β-Si3N4(0001) surface with 6.0 NH2/nm² and 6.0 NH/nm², reaction NH2* + aniline → NHPh* + NH3 (surface group's replacement), 1.50 nm² cell
functional: r²SCAN+rVV10
ΔE_ZPE for the forward barrier from the adsorbed state: 0.02 eV
ZPE correction to the TS energy (relative to separated reactants): 0.03 eV
change in zero-point energy upon adsorption, before any reaction: 0.01 eV
vibrational zero-point energy of the separated products relative to the separated reactants: -0.08 eV